First-principles data

1. CeTeCl (Pnma): r2SCAN+rVV10 elastic stiffness constant C11 99.8 GPa, elastic stiffness constant C12 50.7 GPa, elastic stiffness constant C13 39.5 GPa, elastic stiffness constant C22 96.0 GPa, elastic stiffness constant C23 45.0 GPa, elastic stiffness constant C33 95.0 GPa
2. BiN2F5 (Immm): r2SCAN+rVV10 elastic stiffness constant C44 0.3 GPa, elastic stiffness constant C55 9.6 GPa, elastic stiffness constant C66 7.4 GPa
3. Pd5Ni4 (#71): DFT (r2SCAN) elastic stiffness constant C44 99.9 GPa, elastic stiffness constant C55 99.8 GPa, elastic stiffness constant C66 52.0 GPa
4. ZnMg14Sc (#123): DFT (r2SCAN) elastic stiffness constant C11 47.4 GPa, elastic stiffness constant C12 39.7 GPa, elastic stiffness constant C13 37.9 GPa, elastic stiffness constant C33 50.5 GPa, elastic stiffness constant C44 38.1 GPa, elastic stiffness constant C66 44.8 GPa